* GaInLi2Se4 in I-4, No. 82: r2SCAN+D3(BJ) computed band gap E_g 2.45 eV
* IrKS2 in R-3m, No. 166: GGA-PBEsol mean atomic volume 23.5 Å3/atom
* NbTaV in P3m1, No. 156: RPA@r2SCAN (remark: doubtful: it includes the strain energy of another functional's geometry) formation energy 0.06 eV atom⁻¹
* InAgS2 in Pmn21, No. 31: MS0 computed band gap E_g 0.00 eV; vs experiment: InAgS2 (chalcopyrite, I-42d): band gap 1.91 eV (300 K, direct, unpolarised light, photoconductivity)
* Li3NaTe2 in P-4m2, No. 115: r²SCAN (remark: doubtful) effective mass of electrons 0.39 mₑ
* Nb2TiCN2 in P3m1, No. 156: r2SCAN+rVV10 (remark: doubtful: the cells may be in different spin or electronic states, so their differences needn't come from the stated change) DOS within ~0.2 eV of E_F 0.436 states/eV per atom
* Au2HgPbTe4 in I-42m: GGA-PBEsol DOS within ~0.2 eV of E_F 0.368 states/eV per atom, Voigt–Reuss–Hill shear modulus 11.33 GPa, Young's modulus E in the Hill approximation 31.53 GPa, C11 58.08 GPa, C12 44.76 GPa, C13 43.95 GPa
* WSi in P4/nmm, -1% uniaxial strain along [100]: r2SCAN+SOC mean atomic volume 13.9 Å3/atom
* Cu2ScLuO2Te2 in P4mm, No. 99: DD-RSH-CAM computed minimum vertical band gap 2.366 eV
* Re2FeSn3 in Cmmm: HSE06 (remark: doubtful; without LO-TO splitting) highest Γ-point phonon frequency 277 1/cm
* Sc2GeTe in P63/mmc, +3.6% uniaxial strain along [11-20], other dimensions held: GGA-PBEsol DOS within ~0.2 eV of E_F 0.223 states/eV per atom, total energy per atom referenced to zero strain 10.30 meV per atom, uniaxial stress (tension positive) 3.996 GPa
* GaInSe2 in P3m1, No. 156, applied [11-20]–[0001] shear of +1.5%: LDA computed band gap E_g 0.32 eV
* HgCu2BrCl2I in P1, No. 1: DD-RSH-CAM computed minimum vertical band gap 2.860 eV
* ZnRh2Nb in P4/mmm, No. 123: vdW-DF2 θ_D from the mean sound velocity 282.4 K
* RhW3 in Pm-3n, No. 223: HSE06 computed band gap E_g 0.00 eV
* HfCd2O4 in Cmmm, No. 65: r²SCAN crystal density 8.052 g/cm³, mean nearest-neighbour (NN) spacing 2.092 angstrom, unit cell dimension a 5.765 angstrom, lattice constant b 10.15 angstrom, unit cell dimension c 3.295 angstrom, average bond length from Cd to its 4 closest atoms 2.200 angstrom